First-principles data

InGaZnO₄ [P2/m, No. 10], magnesium dopant on a zinc site adjacent to an interstitial fluorine atom, Ga and Zn ordered in rows, charge 0, spin 1/2, about C1 symmetry, nucleus: In with 6 O at 2.16 to 2.23 Å, 5.09 Å from the atom with the most spin
functional: HSE06
remark: a lower, rearranged state exists
¹¹⁵In nuclear quadrupole coupling constant: 193 MHz
asymmetry parameter of the electric-field-gradient (EFG) tensor: 0.49
net unpaired spin inside the atomic Voronoi polyhedron: -0.001 electrons

bixbyite In₂O₃ [Ia-3, No. 206], titanium dopant on an indium site adjacent to an indium vacancy, charge -1, spin 1/2, on the In site with 6 O at a mean 2.18 Å and the In site with 6 O at a mean 2.19 Å, about C1 symmetry, nucleus: In with 6 O at 2.13 to 2.23 Å, 4.7 Å from the atom with the most spin
functional: PBEsol on HSE06 geometries
remark: this charge is never the stable one; the sign means little, as η is near 1
¹¹⁵In nuclear quadrupole coupling constant: -108 MHz